When the reaction O-[C3H9Si]* + InCp → O-In* + [C3H9Si]C5H5 (InCp = (cyclopentadienyl)indium) at a full inhibitor layer of (dimethylamino)trimethylsilane (bound by SiMe3(NMe2) + H* → SiC3H9* + C2H7N; 2.8 per nm²) on amorphous SiO2 with 4.1 OH per nm² (1.45 nm² cell) is calculated with r2SCAN+rVV10 (remark: one patch of a glass that a learned potential made; the slab has a lower form), the reacting Si-C distance at the transition state is 2.16 Å, the reacting In-O distance at the transition state is 2.36 Å, the reacting Si-O distance at the transition state is 2.14 Å, the reacting In-C distance at the transition state (shortest of 5) is 2.75 Å and the reacting In-C distance at the transition state (longest of 5) is 3.41 Å.